Simulation summary

* hydroxylated α-cristobalite SiO$_{2}$(101) (single silanols, 4.9 OH/nm²), band of the C-H stretch of CH bonded to two C and Ir (4 modes per cell) at the reacting site after the step O-H* + Ir(MeCp)(chd) → O-Ir(chd)* + MeCpH (chd = 1,3-cyclohexadiene), 1.6 nm² cell: rev-vdW-DF2 (remark: not checked against measurements; the product may have lower forms) infrared band strength per cell for out-of-plane polarisation 6.4 km/mol